DFT results

parallel bilayer of CdI2-type ZnCl2 on PtS2 sliding from AbC AbC to AbC BcA stacking, atomic planes listed from the bottom, A/B/C for anions, layers strained to share one in-plane unit cell by r²SCAN+rVV10 (remark: not checked against measurements; rough, as the fitted sliding curve is poor; the shear stress is rough) => peak interlayer shear stress (out of AbC BcA stacking) 311 MPa
antiparallel bilayer of CdI2-type ZnBr2 on PtSe2 sliding from AbC AcB to AbC BaC stacking, atomic planes listed from the bottom, A/B/C for anions, layers strained to share one in-plane unit cell by r²SCAN+rVV10 (remark: not checked against measurements; the shear stress is rough) => maximum restoring shear stress for interlayer sliding away from AbC BaC stacking 275 MPa